Calculated properties

## rock-salt MgO, uniaxially strained by -0.75% along [110]
DFT-PBE results
hole eff. mass (directional harmonic avg.): 0.851 m0
strain energy: 0.570 meV/atom
uniaxial normal stress (compression negative): -2.273 GPa

## NaRbSn2I6 [#123]
DFT-PBE results
hole eff. mass (directional harmonic avg.): 0.045 m0

## CsRbZrBr3I3 [#5]
DFT-PBEsol results
hole eff. mass (directional harmonic avg.): 0.846 m0

## alpha-quartz SiO2 [P3221]
DFT-PBE results
remark: doubtful
hole eff. mass (directional harmonic avg.): 3.247 m0

## Hf2GeSiO8 [#160]
DFT-PBE results
hole eff. mass (directional harmonic avg.): 2.132 m0

## Pb2ZrTiO6 [Cm]
vdW-DF2 results
remark: doubtful
hole eff. mass (directional harmonic avg.): 1.843 m0

## SrSnS3 [#62], uniaxially strained by +3% along [100]
DFT-PBEsol results
hole eff. mass (directional harmonic avg.): 0.813 m0
strain energy: 2.546 meV/atom
uniaxial normal stress (compression negative): 1.236 GPa

## InNbC2 [#186], (0001)-plane biaxial strain: -4.5%, cell clamped out of plane
DFT-PBEsol results
hole eff. mass (directional harmonic avg.): 0.830 m0
strain energy: 80.74 meV/atom
average in-plane stress (tensile positive): -20.65 GPa

## ordered PbS0.375Se0.625 [#6], +1.6% (001) biaxial strain
optB88-vdW results
hole eff. mass (directional harmonic avg.): 0.160 m0

## W3MoSe4Te4 [Pmm2], +2% uniaxial strain along [001]
DFT-PBEsol results
hole eff. mass (directional harmonic avg.): 1.128 m0

## Sr3Zr2SnO9 [#123], keeping the Sr3Ti2SnO9 lattice
TPSS results
hole eff. mass (directional harmonic avg.): 1.218 m0

## GaAl2B3N6 [#156], [11-20], [1-100] shear strain component = +1.5%
AM05 results
hole eff. mass (directional harmonic avg.): 0.733 m0

## SrAl2ZrO6 [#123], at a pressure of 6 GPa
DFT-PBE results
hole eff. mass (directional harmonic avg.): 0.757 m0

## AgAlSeS [#24]
LAK results
remark: doubtful
hole eff. mass (directional harmonic avg.): 1.219 m0

## Bi2FeAlO6 [#146]
DFT-PBEsol results
remark: doubtful
hole eff. mass (directional harmonic avg.): 4.454 m0

## Ba2ZrTiO6 [#123], -2.25% (001) biaxial strain
DFT-PBE results
remark: doubtful
hole eff. mass (directional harmonic avg.): 1.218 m0

## tetragonal perovskite PbTiO3, +2% (001) biaxial strain
DFT-PBE results
hole eff. mass (directional harmonic avg.): 0.469 m0

## BeCd3S2Se2 [#156], -0.5% (11-20) biaxial strain
DFT-PBEsol results
hole eff. mass (directional harmonic avg.): 0.348 m0
strain energy: 0.410 meV/atom
average in-plane stress (tensile positive): -0.458 GPa

## Sc2AgCuCl8 [#81]
DFT-PBE results
hole eff. mass (directional harmonic avg.): 5.545 m0

## GeSi4C5 [I-4]
GLLB-SC results
hole eff. mass (directional harmonic avg.): 0.496 m0

## SnC3Si [#160], at a pressure of 4 GPa
DFT (LDA) results
hole eff. mass (directional harmonic avg.): 0.424 m0

## AgLi7O4 [P2/m]
WC results
hole eff. mass (directional harmonic avg.): 2.268 m0

## theta-Al2O3, -4.5% (001) biaxial strain
DFT-r2SCAN results
remark: doubtful
hole eff. mass (directional harmonic avg.): 2.231 m0

## HfSnO4 [#31], at a pressure of 2 GPa
DFT-PBEsol results
hole eff. mass (directional harmonic avg.): 1.656 m0